According to PET-OMat-S (machine-learned potential), Zn₄N₂Se (Cmcm, no. 63) has a minimum optical phonon frequency ω_min at the Γ point (imaginary modes negative) of -140.0 1/cm.
According to DFT-PBEsol, ordered Ga₀.₂₅Al₀.₇₅As (R3m, no. 160) (-1% biaxial strain in the (0001) plane) has a minimum optical phonon frequency ω_min at the Γ point (imaginary modes negative) of 52.92 1/cm.
At the PET-OMat-S (machine-learned potential) level, Mg₄LaGe₃ (P4/mmm, no. 123) shows a minimum optical phonon frequency ω_min at the Γ point (imaginary modes negative) of 66.25 1/cm.
At the PET-MAD-S 1.6 (machine-learned potential) level, ordered Ga₀.₈Al₀.₂Sb (Cm, no. 8) shows a minimum optical phonon frequency ω_min at the Γ point (imaginary modes negative) of 32.37 1/cm.
At the MEAM (force field) level, Fe5CoNi (R3m) shows a minimum optical phonon frequency ω_min at the Γ point (imaginary modes negative) of 49.46 1/cm.
According to rigid-ion Morse (force field), MgSc₂SnO₆ (R3, no. 146) has a minimum optical phonon frequency ω_min at the Γ point (imaginary modes negative) of 205.0 1/cm.
At the MACE-MPA-0 (machine-learned potential) level, LiZrPdIn (P-43m, no. 215) shows a minimum optical phonon frequency ω_min at the Γ point (imaginary modes negative) of 49.78 1/cm.
According to PET-MAD-S 1.6 (machine-learned potential), Hf₂TaB₆ (P6/mmm, no. 191) has a minimum optical phonon frequency ω_min at the Γ point (imaginary modes negative) of 169.3 1/cm.